Simulation summary

| Compound | Space group | Case | Method | Remark | E_vac − E_CBM [eV] | measured |
|---|---|---|---|---|---|---|
| B4N3P | R-3m | sheet, 1 layer | PBE+D3(BJ) | doubtful | 2.73 | - |
| 6R-PbI2 | R-3m | sheet, 1 layer | DFT-LDA | - | 3.92 | - |
| MoSSe | Pm | ultrathin sheet, 1 layer | PBE+D3(BJ) | doubtful | 4.30 | - |
| GeBiScTe4 | - | neutral scandium vacancy (V(Sc)) in a sheet, 28-atom cell | HSE | doubtful: the cell, or its vacuum, may be too small for this result | 5.02 | - |
| monoclinic InGaO3 | C2/m | (001) surface, 17.9 Å film | GGA-PBE | - | 5.94 | - |
| Si2N2O | - | (110)-oriented film, about 14 Å thick, with As for the outermost N | PBEsol+D3 | - | 4.54 | - |
| HfOS(001) surface | P213 | 11.3 Å film | GGA-PBEsol | - | 3.00 | - |
| Cd2SSe(11-20) surface | R3m | 6.3 Å film | PBE+D3(BJ) | - | 4.02 | - |
| MgC2 | I4/mmm | (001) surface, 11.2 Å film | GGA-PBE | - | 4.53 | - |
| Ca4AsSbO(100) surface | I4mm | 9.1 Å film | GGA-PBEsol | - | 2.44 | - |
| Sb2Te3 | R-3m | ultrathin sheet, 1 layer | PBE+D3(BJ) | - | 4.13 | - |
| Ga4TeSe3 | P2/m | sheet, 2 layers | PBE+rVV10L | - | 4.24 | - |
| BiSb3Te6 | - | ultrathin sheet | GGA-PBE | - | 4.22 | - |
| AlTaO4(001) surface | C2/m | 18.6 Å film | GGA-PBE | - | 3.08 | - |
| Sb4SeS5 | Cm | ultrathin sheet, 1 layer | r²SCAN+D4 | doubtful | 4.80 | - |
| monoclinic HfO2 | P21/c | (010) surface, 10.3 Å film | GGA-PBEsol | - | 1.78 | HfO2 (phase not stated): electron affinity 2.5 eV |
| InGaO2 | - | ultrathin sheet | GGA-PBEsol | doubtful | 6.78 | - |
| InGaAlN3(100) surface | P21 | 14.7 Å film | PBE+D3 | - | 4.03 | - |
| α-Ga2O3(0001) surface | - | 4.5 Å film | GGA-PBEsol | - | 3.81 | Ga2O3 (C2/m): electron affinity 4 eV |
| K3Cl2Br(001) surface | Immm | 20.7 Å film | GGA-PBE | - | 1.41 | - |
| Sb2STe2 | R3m | ultrathin sheet, 3 layers | PBE+D3(BJ) | doubtful | 5.62 | - |
| Cd2Zn3S4Se(11-20) surface | R3m | 4.0 Å film | DFT-LDA | - | 3.74 | - |
| CdSnTe3(11-20) surface | R3m | 6.5 Å film | GGA-PBE | - | 4.79 | - |
| GaAlPAs(11-20) surface | P3m1 | 3.9 Å film | GGA-PBEsol | - | 3.83 | - |